Calculated properties

rev-vdW-DF2 gives CH3O adsorbed on Mo(110) precovered with 2.9 (CH3)3CN per nm² (1.75 nm² cell) (remark: this method missed its lab check on clean surfaces; the clean surface's cell may differ in width) an E_ads − E_ads(clean surface), positive if weaker of 0.33 eV. optB88-vdW//rev-vdW-DF2 gives HCOO adsorbed on the Ir(111) surface with 1.9 preadsorbed EtCp ligands per nm² (A = 1.61 nm²) (remark: the same calculation in rev-vdW-DF2 missed its lab check on clean surfaces; the clean surface's cell may differ in width) an E_ads − E_ads(clean surface), positive if weaker of 0.04 eV.